Simulation summary

At the PBEsol+SOC level, TiVO₄ [C2/m] shows a largest spin moment on one atom of 0.891 μB and a largest orbital moment on one atom, in size of 0.017 μB. At the r2SCAN+rVV10 level, NbRu₂Al(110) [P4/mmm] (6.5 Å film) shows a work function of 4.75 eV. At the r2SCAN+SOC level, MgIrP(010) [P2₁/c] (10.3 Å film) shows a density of states within about 0.2 eV of the Fermi level of 0.355 states/eV per atom. According to HSE06, InGa₂P₂Sb(010) [Cm] (8.2 Å film) has a calculated band gap of 1.73 eV. According to r2SCAN+SOC, Ca₂PdAl₃(101̄0) [P6₃/mmc] (4.8 Å film) has a work function of 3.14 eV. At the HSE06 level, HfZrTiPd₂Ni₂As₄ [Pm] shows a calculated gap between filled and empty levels of 0.000 eV. At the PBEsol level, InGa₂BAs₄(010) [Cm] (3.9 Å film) shows an electron affinity of 3.97 eV. According to mBEEF, a cobalt-on-palladium substitution (CoPd) in PdCuGaO₄ [Imma] (1 in 4) has a net spin moment of the cell of 1 μB and a largest spin moment on one atom of 0.337 μB. According to r²SCAN, an antimony-on-tin substitution (SbSn) in La₅AuSn₂ [Pbam] (12.5% Sb) has a lattice constant a of 8.385 Å, a lattice constant b of 12.99 Å, a lattice constant c of 4.870 Å, a mean distance from the doped site to its 9 nearest neighbours of 3.462 Å and a change in volume per atom of -0.167 %. At the LDA level, Cr₂NiB₂(100) [Immm] (10.6 Å film) shows a work function of 4.68 eV. At the vdW-DF2 level, a sulfur-on-arsenic substitution (SAs) (site 1 of 2) in CaAsSe₃ [P1] (1 in 6) (remark: doubtful: the moment doesn't fit the electron count, so bands are partly filled on this k-mesh) shows a net spin moment of the cell of 0.780 μB and a largest spin moment on one atom of 0.160 μB. According to LDA, the neutral carbon interstitial (Cᵢ) in MgRh₂Al [Fm3̄m] (32-atom cell) has a density of states within about 0.4 eV of the Fermi level of 0.280 states/eV per atom.